DFT results

Task: estimate the r²SCAN result for Y<sub>3</sub>Sc<sub>5</sub> [Pmm2, no. 25].
Answer: mean Bader charge on yttrium atoms 0.23 e and mean Bader charge on scandium atoms -0.08 e

Q: What does r²SCAN give for ordered MoAs<sub>0.5</sub>P<sub>0.5</sub> [Imm2, no. 44]?
A: The mean Bader charge on molybdenum atoms is 0.76 e, the mean Bader charge on arsenic atoms is -0.68 e and the mean Bader charge on phosphorus atoms is -0.84 e.

Task: estimate the r²SCAN result for Sr<sub>3</sub>AgAu<sub>2</sub> [Cmmm, no. 65].
Answer: mean Bader charge on strontium atoms 1.33 e, mean Bader charge on silver atoms -1.11 e and mean Bader charge on gold atoms -1.44 e

Task: estimate the r²SCAN result for NbCuZn [P21/m].
Answer: mean Bader charge on niobium atoms 0.44 e, mean Bader charge on copper atoms -0.21 e and mean Bader charge on zinc atoms -0.23 e

Q: What does r²SCAN give for InGa<sub>2</sub>Sn [P4/mmm, no. 123]?
A: The mean Bader charge on indium atoms is 0.16 e, the mean Bader charge on gallium atoms is -0.06 e and the mean Bader charge on tin atoms is -0.03 e.

Q: What does r²SCAN give for Sc3Mg2Al [P4/mmm]?
A: The mean Bader charge on scandium atoms is 1.07 e, the mean Bader charge on magnesium atoms is -0.56 e and the mean Bader charge on aluminum atoms is -2.08 e.

Task: estimate the r²SCAN result for GdAlO<sub>3</sub> [R-3c, no. 167].
Answer: mean Bader charge on gadolinium atoms 2.16 e, mean Bader charge on aluminum atoms 2.60 e and mean Bader charge on oxygen atoms -1.58 e

Task: estimate the r²SCAN result for Sm [Fm-3m, no. 225].
Answer: mean Bader charge on samarium atoms 0.01 e